Calculated properties

compound	symmetry	system	theory	remark	result
orthorhombic Rb2WSe4 (rubidium tungsten selenide)	Pnma, No. 62	-	r2SCAN+rVV10	without LO-TO splitting	highest phonon wavenumber at q = 0 (without LO–TO splitting) 330 cm-1
cubic LiAlSi (lithium aluminum silicide)	F-43m, No. 216	at 600 K	r2SCAN meta-GGA	-	cubic anharmonic force as a percentage of the harmonic force at classical thermal displacements 27; percentage share of four-phonon interactions in the scattering of heat-conducting phonons 11; percentage contribution of tunneling to thermal conductivity 2
orthorhombic Ag2AlF5 (silver aluminum fluoride)	Immm, No. 71	holes in the valence band	r2SCAN + spin-orbit coupling	The holes are so heavy that they may hop rather than move in bands, which the calculation assumes	maximum power factor divided by relaxation time at 300 K 9.7 ×10¹⁰ W/(m K² s); maximum power factor divided by relaxation time at 600 K 15 ×10¹⁰ W/(m K² s); maximum power factor divided by relaxation time at 900 K 16 ×10¹⁰ W/(m K² s)
monoclinic Li2CrF6 (lithium chromium fluoride)	P21/c, No. 14	at 300 K	r2SCAN+U	-	phonon thermal conductivity along the a axis 2.9 W m⁻¹ K⁻¹; b-axis lattice thermal conductivity 2.9 W m⁻¹ K⁻¹; phonon thermal conductivity parallel to c 2.4 W m⁻¹ K⁻¹
Tm6ReO12	R-3	-	r2SCAN meta-GGA	4f levels left out	ΔE_hull 0.0 meV per atom; crystal density 9.52 g/cm3; M_tot (excl. 4f) 1 μB per formula unit; formation enthalpy with spin-orbit coupling -3.556 eV atom⁻¹
MgMnP4O12	C2/c	at 600 K	r2SCAN+U	-	phonon thermal conductivity along the a axis 1.1 W m⁻¹ K⁻¹; b-axis lattice thermal conductivity 1.4 W m⁻¹ K⁻¹; phonon thermal conductivity parallel to c 1.2 W m⁻¹ K⁻¹
monoclinic ordered ZnSnSb0.5As1.5	C2, No. 5	holes in the valence band	r2SCAN + spin-orbit coupling	The undoped crystal's own electrons and holes change the coefficient by 10 μV/K or more up to 10¹⁸ per cm³ at 300 K, up to 10¹⁹ at 600 K and up to 10¹⁹ at 900 K, and the second set's often at heavier doping and lower temperature too. Those values, of which some even have their sign reversed, hang on the gap, and on giving electrons and holes the same relaxation time. r2SCAN usually makes a gap too narrow. HSE06 gives these bands a gap of 0.46 eV	highest power factor normalised by the relaxation time at 300 K with a Seebeck coefficient of magnitude no less than 100 microvolts per K 4.6 ×10¹⁰ W/(m K² s); highest power factor normalised by the relaxation time at 600 K with a Seebeck coefficient of magnitude no less than 100 microvolts per K 21 ×10¹⁰ W/(m K² s); highest power factor normalised by the relaxation time at 900 K with a Seebeck coefficient of magnitude no less than 100 microvolts per K 48 ×10¹⁰ W/(m K² s)
orthorhombic ordered Mg0.5Zn0.5O	Pna21, No. 33	Mg 2p3/2 XPS peak	HSE06 hybrid DFT	-	EB referred to the valence-band maximum (VBM) 46.73 eV
orthorhombic Ge4TeSe3	Pmn21, No. 31	-	r2SCAN and r2SCAN+rVV10	has imaginary modes	optical permittivity ε_opt 30.0; refr. index 5.47; Δn 1.127; R (below Eg) 0.478; electronic polarisability 41.9 Å³ per formula unit; highest polar LO phonon frequency 193 cm-1
orthorhombic TiPdGe (titanium palladium germanide)	Pnma, No. 62	-	r2SCAN + spin-orbit coupling	The undoped crystal's own electrons and holes change the coefficient by 10 μV/K or more up to 10²⁰ per cm³ at 300 K, up to 10²¹ at 600 K and up to 10²¹ at 900 K, and the second set's often at heavier doping and lower temperature too. Those values hang on the overlap, and on giving electrons and holes the same relaxation time. HSE06 gives these bands no gap	relaxation-time-normalized electrical conductivity of the undoped crystal at 300 K 13 ×10¹⁸ per Ω m s; relaxation-time-normalized electrical conductivity of the undoped crystal at 600 K 21 ×10¹⁸ per Ω m s; relaxation-time-normalized electrical conductivity of the undoped crystal at 900 K 29 ×10¹⁸ per Ω m s
rhombohedral LaGaO3	R-3c, No. 167	-	r2SCAN meta-GGA	-	specific heat capacity at 300 K 0.401 J/g·K
rhombohedral Ba3MgPtO6 (barium magnesium platinum oxide)	R-3c, No. 167	-	r2SCAN meta-GGA	-	average phonon frequency of the Ba atoms 112 cm-1; average phonon frequency of the Mg atoms 286 cm-1; average phonon frequency of the Pt atoms 190 cm-1; average phonon frequency of the O atoms 382 cm-1
LiTlHPO3	C2	-	r2SCAN+rVV10	-	specific heat at constant volume at 298 K 0.383 J/g·K
monoclinic La2NSeF	C2/m, No. 12	-	r2SCAN meta-GGA	-	rms displacement of La along the a axis at 298 K 0.092 Å; RMS atomic displacement (La, b axis, 298 K) 0.079 Å; rms vibrational amplitude of lanthanum in the c direction at 298 K 0.084 Å; rms displacement of N along the a axis at 298 K 0.089 Å; RMS atomic displacement (N, b axis, 298 K) 0.089 Å; rms vibrational amplitude of nitrogen in the c direction at 298 K 0.087 Å
rhombohedral BiScTe3 (bismuth scandium telluride)	R3m, No. 160	-	r2SCAN+rVV10	-	ΔE_hull 23 meV per atom; atomisation energy per atom 3.69 eV atom⁻¹; crystal density 6.55 g/cm3; formation enthalpy with spin-orbit coupling -0.792 eV atom⁻¹
monoclinic RbNaTiO3 (rubidium sodium titanium oxide)	C2/c, No. 15	at 300 K	r2SCAN meta-GGA	-	grain-interior phonon thermal conductivity parallel to a at 100 nm grain size 2.7 W m⁻¹ K⁻¹; intragrain lattice thermal conductivity along b for a grain size of 100 nm 2.2 W m⁻¹ K⁻¹; lattice contribution to the thermal conductivity along c within one grain of size 100 nm 6.2 W m⁻¹ K⁻¹